Simulation summary

Q: What does ωB97X-D3(BJ) give for gaseous TaCl4I (name: tetrachloroiodotantalum)?
A: The widest Cl–Ta–I angle is 119 deg.